First-principles data

H-covered Si(001)-2×1, with one C atom just under the site, reaction BH3(g) + H* → BH2* + H2(g) (exchange with a surface group; the two bonds swap partners) at a surface Si atom, 2.36 nm² cell
functional: transition-state theory on ωB97M-V//r2SCAN+rVV10
remark: not checked against measurements; a barrierless path may exist; a higher saddle may lie on the way; the saddle covers only a later part of the step; the saddle may be that of another motion
log10 of the number of barrier crossings per second per free site from the gas at 1 Torr, 400 °C: 4.6
log10 of the number of barrier crossings per second per free site from the gas at 1 Torr, 600 °C: 4.8

α-cristobalite SiO2(101) at a single-silanol coverage of 4.9 groups/nm², etch step (*O)2Si(OH)2 + H2O(g) → (*O)Si(OH)3 + *OH (H2O breaking the Si-O back bond, with a neighbouring group of the surface as the proton's relay; once the site has reacted with 1 H2O), cell area 1.63 nm²
functional: transition-state theory on RPBE//r2SCAN+rVV10
remark: r2SCAN+rVV10 missed its lab check on barriers; a higher saddle may lie on the way
decadic logarithm of the barrier-crossing frequency per vacant site in s⁻¹ from the gas at 1 Torr and 25 °C: -30.5
decadic logarithm of the barrier-crossing frequency per vacant site in s⁻¹ from the gas at 1 Torr and 250 °C: -17.0
decadic logarithm of the barrier-crossing frequency per vacant site in s⁻¹ from the gas at 1 Torr and 600 °C: -9.8
log base 10 of the per-second reaction rate constant of the adsorbed species at 25 °C: -24.5
log base 10 of the per-second reaction rate constant of the adsorbed species at 250 °C: -9.1
log base 10 of the per-second reaction rate constant of the adsorbed species at 600 °C: -1.0

Si0.5Ge0.5(100)-(2×1), with one H on each dimer atom, etch step (*Ge)2(*SiH)Ge(OH) + H2O(g) → (*Ge)(*SiH)Ge(OH)2 + *GeH (H2O breaking the Ge-Ge back bond), 1.22 nm² cell
functional: transition-state theory on rev-vdW-DF2//r2SCAN+rVV10
remark: r2SCAN+rVV10 missed its lab check on barriers; one random arrangement of the alloy
decadic logarithm of the barrier-crossing frequency per vacant site in s⁻¹ from the gas at 1 Torr and 25 °C: -15.9
decadic logarithm of the barrier-crossing frequency per vacant site in s⁻¹ from the gas at 1 Torr and 250 °C: -8.4
decadic logarithm of the barrier-crossing frequency per vacant site in s⁻¹ from the gas at 1 Torr and 600 °C: -4.3
log base 10 of the per-second reaction rate constant of the adsorbed species at 25 °C: -13.0
log base 10 of the per-second reaction rate constant of the adsorbed species at 250 °C: -2.8
log base 10 of the per-second reaction rate constant of the adsorbed species at 600 °C: 2.6

Si(100)-(2×1), with one F on each dimer atom, etch step (*Si)2(*SiF)SiF + HF(g) → (*Si)(*SiF)SiF2 + *SiH (HF breaking the Si-Si back bond; biaxially strained by +2%), 1.23 nm² cell
functional: transition-state theory on HSE06-D3(BJ)//r2SCAN+rVV10
remark: r2SCAN+rVV10 missed its lab check on barriers
decadic logarithm of the barrier-crossing frequency per vacant site in s⁻¹ from the gas at 1 Torr and 25 °C: -18.0
decadic logarithm of the barrier-crossing frequency per vacant site in s⁻¹ from the gas at 1 Torr and 250 °C: -9.0
decadic logarithm of the barrier-crossing frequency per vacant site in s⁻¹ from the gas at 1 Torr and 600 °C: -4.1
log base 10 of the per-second reaction rate constant of the adsorbed species at 25 °C: -13.7
log base 10 of the per-second reaction rate constant of the adsorbed species at 250 °C: -2.6
log base 10 of the per-second reaction rate constant of the adsorbed species at 600 °C: 3.2